Simulation summary

r2SCAN+rVV10 gives Ti5Cu3 in Im-3m a volume of 14.6 Å³ per atom.
PBEsol gives CsRbTlCl5 in Imm2 a volume of 34.6 Å³ per atom.